Calculated properties

compound	symmetry	system	theory	remark	result
hexagonal CdS	-	P(S)	the study of a defect (r2SCAN+rVV10, against HSE06's band edges)	-	formation energy of the defect with the Fermi level at mid-gap, under growth conditions that favour it 1.16 eV
PaTi30C31	#148	-	DFT (r2SCAN)	-	bulk modulus B 257 GPa
ZrSb2(110) slab	#140	-	DFT (PBEsol)	-	work function 4.42 eV
V6Ni16Si7 G-phase	-	B(i)	DFT (r2SCAN)	in a cell of 29 atoms	binding energy (BE) of one additional B atom 1.36 eV; ΔV on adding one B atom 0.4 Å^3
FeSb8(BF4)7F36	#6	-	r2SCAN+rVV10	-	density 3.67 g/cm³; energy above the lowest-energy combination of other phases 79 meV atom⁻¹; cohesive energy per atom 4.17 eV/atom
KCdP(0001) slab	#194	-	DFT (r2SCAN)	-	surface energy 0.40 J m-2
Sr2AlCrO5	#46	-	DFT (r2SCAN)	-	density 4.81 g/cm³; energy above the lowest-energy combination of other phases -6 meV atom⁻¹; cohesive energy per atom 5.77 eV/atom
Zr3Ni5Pd4	P-3m1	-	DFT (r2SCAN)	-	shear modulus 77 GPa; Young's modulus E 202 GPa
HfTaCo3Ga	#36	-	DFT (r2SCAN)	-	density 12.27 g/cm³; energy above the lowest-energy combination of other phases 135 meV atom⁻¹; cohesive energy per atom 5.47 eV/atom; DOS(EF) 0.86 per eV per atom
KYTe2(10-14) slab	#166	-	band alignment in G0W0 (on r2SCAN's bands)	-	EA (G0W0) 3.03 eV
LiBa2AlO4	Cmc21	-	DFT (r2SCAN)	-	calculated electronic band gap 4.55 eV
ScHfSb	#129	-	DFT (r2SCAN)	-	net magnetization 0.00 μB/atom